First-principles data

At the DFT-PBEsol level, a single vacancy in Nb (Im-3m, no. 229) (remark: this method makes the host too soft in shear; this method missed its lab check) shows a slope of the formation energy with tensile biaxial strain in the (110) plane of 44 meV/% and a slope of the formation energy with tensile strain under uniaxial stress along [100] of 27 meV/%.